Calculated properties

In5Ga3Se6S2 (space group P3m1), -1.6% uniaxial strain along [0001] by PET-MAD-S 1.6+D3(BJ) (machine-learned potential) -> E_strain 0.939 meV atom⁻¹, uniaxial stress (tension positive) -0.727 GPa
Ni3AuCu2Sn2 (space group Pm), -1.2% biaxial strain in the (001) plane by PET-OMat-S (machine-learned potential) -> E_strain 1.757 meV atom⁻¹, average in-plane stress (σxx + σyy)/2 (tensile > 0) -1.216 GPa
ordered Mg₀.₅Zn₀.₅O (space group Pmc2₁, orthorhombic), -1% uniaxial strain parallel to [100] by PET-OMat-S+D3(BJ) (machine-learned potential) -> E_strain 0.486 meV atom⁻¹, uniaxial stress (tension positive) -1.315 GPa
WMo₆C₇ (space group Cm, monoclinic), biaxial ε∥ = -2%, (100) plane by DFT-PBE (remark: doubtful) -> E_strain 21.00 meV atom⁻¹
La₅YO₉ (space group R3, rhombohedral), biaxial ε∥ = +1.2%, (0001) plane by SevenNet-0 (machine-learned potential) -> E_strain 2.856 meV atom⁻¹, average in-plane stress (σxx + σyy)/2 (tensile > 0) 2.328 GPa
InAlAsSb (space group P3m1), -0.5% uniaxial strain along [11-20] by PET-OMat-S+D3(BJ) (machine-learned potential) -> E_strain 0.151 meV atom⁻¹, uniaxial stress (tension positive) -0.315 GPa
SrTaNb2O6 (space group Amm2), +0.8% uniaxial strain along [001] by SevenNet-l3i5 (machine-learned potential) -> E_strain 0.535 meV atom⁻¹, uniaxial stress (tension positive) 1.619 GPa
ordered Ba₀.₅Sr₀.₅O (space group R-3m, rhombohedral), -3.6% (11-20) biaxial strain, out-of-plane dimension fixed by PET-OMat-S (machine-learned potential) -> E_strain 31.28 meV atom⁻¹, average in-plane stress (σxx + σyy)/2 (tensile > 0) -7.605 GPa
B1 CaSe, -1.2% uniaxial strain parallel to [111] by DFT-PBEsol -> E_strain 0.829 meV atom⁻¹, uniaxial stress (tension positive) -0.819 GPa
Cs2LiSbI6 (space group Fm-3m), +1.5% biaxial strain in the (001) plane, other dimensions held by DFT-r2SCAN -> E_strain 1.952 meV atom⁻¹, average in-plane stress (σxx + σyy)/2 (tensile > 0) 0.459 GPa
sphalerite (ZnS), biaxial ε∥ = +3%, (001) plane by DFT-PBE -> E_strain 8.000 meV atom⁻¹, average in-plane stress (σxx + σyy)/2 (tensile > 0) 2.385 GPa
Ni2GeSi (space group Pmn21), +1% biaxial strain in the (001) plane by PET-OMat-S (machine-learned potential) -> E_strain 1.635 meV atom⁻¹, average in-plane stress (σxx + σyy)/2 (tensile > 0) 2.025 GPa
wurtzite ZnSe, +3% (0001) biaxial strain, out-of-plane dimension fixed by PET-MAD-S 1.6 (machine-learned potential) -> E_strain 17.23 meV atom⁻¹, average in-plane stress (σxx + σyy)/2 (tensile > 0) 3.798 GPa
SbB2As3 (space group P-6m2), -1% biaxial strain in the (0001) plane by PBE+D3(BJ) -> E_strain 3.781 meV atom⁻¹, average in-plane stress (σxx + σyy)/2 (tensile > 0) -2.278 GPa
ordered Ga₀.₅Al₀.₅N (space group P3m1, trigonal), +1% (0001) biaxial strain, out-of-plane dimension fixed by DFT-PBEsol -> E_strain 3.179 meV atom⁻¹, average in-plane stress (σxx + σyy)/2 (tensile > 0) 4.749 GPa
WO₃ (space group P1, triclinic), biaxial ε∥ = -2.25%, (001) plane by MACE-MPA-0 (machine-learned potential) (remark: doubtful) -> E_strain 8.568 meV atom⁻¹, average in-plane stress (σxx + σyy)/2 (tensile > 0) -3.887 GPa
Hf₃Ti₂Ga₃ (space group P6₃/mcm, hexagonal), biaxial ε∥ = +1.6%, (0001) plane by PET-OMat-S (machine-learned potential) -> E_strain 8.209 meV atom⁻¹, average in-plane stress (σxx + σyy)/2 (tensile > 0) 4.321 GPa
W₂CoAl₅ (space group P4/mmm, tetragonal), +0.5% uniaxial strain parallel to [100] by MACE-MPA-0 (machine-learned potential) -> E_strain -0.014 meV atom⁻¹, uniaxial stress (tension positive) -0.052 GPa
BiSb₃Te₆ (space group R3m, rhombohedral), biaxial ε∥ = -1%, (0001) plane by PBE+D3(BJ) -> E_strain 1.461 meV atom⁻¹, average in-plane stress (σxx + σyy)/2 (tensile > 0) -0.733 GPa
HfTa₂ZrSi₄ (space group Pmm2, orthorhombic), biaxial ε∥ = +2%, (001) plane by DFT-PBE (remark: doubtful) -> E_strain 8.836 meV atom⁻¹
MgHfSi₂O₇ (space group C2, monoclinic), uniaxially strained by +3% along [010], zero transverse strain by MACE-MPA-0 (machine-learned potential) -> E_strain 7.563 meV atom⁻¹, uniaxial stress (tension positive) 6.731 GPa
3R-CuRhO₂, uniaxially strained by +1.6% along [1-100], zero transverse strain by DFT-r2SCAN -> E_strain 1.915 meV atom⁻¹, uniaxial stress (tension positive) 3.714 GPa
YbMg₂Sb₂ (space group P-3m1, trigonal), biaxial ε∥ = +1.5%, (0001) plane by DFT-PBEsol (remark: 4f levels left out) -> E_strain 3.737 meV atom⁻¹, average in-plane stress (σxx + σyy)/2 (tensile > 0) 1.429 GPa
CoNi₄Si₁₀ (space group R-3m, rhombohedral), biaxial ε∥ = +1.2%, (0001) plane by PET-OMat-S (machine-learned potential) -> E_strain 2.582 meV atom⁻¹, average in-plane stress (σxx + σyy)/2 (tensile > 0) 2.636 GPa